First-principles data

Compound  Space group  Functional  Cell volume per atom [A^3/atom]
TaW2MoS8  Pmm2, no. 25  r²SCAN+D3(BJ)  18.3